Simulation summary

Crystal  System  Theory  Remark  Result
short-circuited Pt(111)/Hf0.5Zr0.5O2(111)/Pt(111) capacitor with the film in the ferroelectric Pca2_1 phase  6 cation planes thick, ordered alloy, fcc Pt strained to fit the film, abrupt single-domain model, polarization counted from cubic fluorite, with 1/2 O removed for each outermost cation at its top interface, polarized toward the top interface  LDA on r2SCAN+rVV10 geometries  the same calculation in HSE06 missed its lab check; an electrode reconstructed  electron barrier (interface that the polarization points away from) 2.04 eV; electron barrier (interface that the polarization points toward) 1.83 eV; hole barrier (interface that the polarization points away from) 1.92 eV; hole barrier (interface that the polarization points toward) 2.14 eV
short-circuited metal-insulator-metal stack (metal: Mo(110), insulator: wurtzite Al0.67Sc0.33N(0001))  8 cation planes thick, ordered alloy with zigzag chains of the rarer cation, bcc Mo strained to fit the film, abrupt single-domain model, with 1/3 H added for each outermost cation at its top interface, polarized away from the top interface  RPBE on r2SCAN+rVV10 geometries  the same calculation in HSE06 missed its lab check  electron barrier (interface that the polarization points away from) 0.95 eV; electron barrier (interface that the polarization points toward) 1.25 eV; hole barrier (interface that the polarization points away from) 2.01 eV; hole barrier (interface that the polarization points toward) 1.71 eV
a shorted capacitor of polar (Pca21) ZrO2 (001) between Hf-ended HfN(111) electrodes  8 cation planes thick, rock-salt HfN strained to fit the film, abrupt single-domain model, polarization counted from cubic fluorite  RPBE on r2SCAN+rVV10 geometries  the same calculation in HSE06 missed its lab check; a band edge is near the Fermi level in r2SCAN+rVV10, so carriers may spill into the film; electrons in the film probably pin an interface's barrier  electron barrier (interface that the polarization points toward) 0.13 eV
shorted metal-ferroelectric-metal structure of Pca2_1 Hf0.5Zr0.5O2(001) with Ti-terminated TiN(111) as top and bottom electrodes  8 cation planes thick, ordered alloy, rock-salt TiN strained to fit the film, abrupt single-domain model, polarization counted from cubic fluorite, with W in place of all the outermost cations and 1 O added for each outermost cation at its top interface, polarized away from the top interface  HSE06 band edges on the r2SCAN+rVV10 line-up  this method missed its lab check; the film became distorted at an interface  electron barrier (interface that the polarization points away from) 2.62 eV; electron barrier (interface that the polarization points toward) 0.80 eV; hole barrier (interface that the polarization points away from) 3.13 eV; hole barrier (interface that the polarization points toward) 4.95 eV